Computed values

When an O atom (bonded to 1 In, 1 Ga and 1 Zn; 2.46 Å from the defect) at an O vacancy (charge +2; the missing O was bonded to 1 In, 1 Ga and 1 Zn; nearest metals Zn at 1.7 Å, In at 2.1 Å, Ga at 2.9 Å, Zn at 3.2 Å and Zn at 3.5 Å) in amorphous InGaZnO4 (cooled at 270 K/ps) is calculated with LAK on r2SCAN geometries (remark: such values missed their lab check; a learned potential made the glass; includes a lasting rearrangement of the glass), the ¹⁷O quadrupole coupling C_Q (eQV_zz/h) is 5.13 MHz.

We ran r2SCAN on an O atom (bonded to 3 Ga; 3.09 Å from the defect) at interstitial H (charge +1; as a hydroxyl; nearest metals Ga at 2.5 Å, Ga at 2.6 Å, Ga at 2.6 Å, Ga at 3.2 Å and Ga at 3.3 Å) in Ga₂O₃ in the amorphous phase (remark: such values missed their lab check; a learned potential made the glass) and found that its ¹⁷O quadrupole coupling C_Q (eQV_zz/h) is 6.35 MHz and its EFG asymmetry parameter η is 0.44.